## CF4 on am-SiO2 with a surface Si-CH3 concentration of 4.1×10¹⁴ cm⁻², molecular adsorption, coverage 0.69 nm⁻²
r²SCAN+rVV10 results
remark: one small patch, and a learned potential made the glass
surface deformation energy: 0.01 eV
adsorbate strain energy (distortion/interaction analysis): 0.00 eV
adsorbate-surface interaction energy E_int at the adsorbed geometry: -0.34 eV
ΔEc,nl on adsorption (nonlocal dispersion term): -0.24 eV
ΔZPE_ads: 0.01 eV
harmonic wavenumber of the highest-frequency adsorbate mode: 1246 1/cm

## C2H6 on fluorinated α-Al2O3(0001) with 15.3 bridging F/nm², molecular adsorption, coverage 0.73 nm⁻²
r²SCAN+rVV10 results
surface deformation energy: 0.00 eV
adsorbate strain energy (distortion/interaction analysis): 0.00 eV
adsorbate-surface interaction energy E_int at the adsorbed geometry: -0.17 eV
ΔEc,nl on adsorption (nonlocal dispersion term): -0.13 eV

## SnCl4 adsorbed on Si(100)-(2×1), with one Cl on each dimer atom, coverage 0.85 per nm², intact
r²SCAN+rVV10 results
surface deformation energy: 0.00 eV
adsorbate strain energy (distortion/interaction analysis): 0.00 eV
adsorbate-surface interaction energy E_int at the adsorbed geometry: -0.33 eV
ΔEc,nl on adsorption (nonlocal dispersion term): -0.25 eV
ΔZPE_ads: 0.01 eV
harmonic wavenumber of the highest-frequency adsorbate mode: 397 1/cm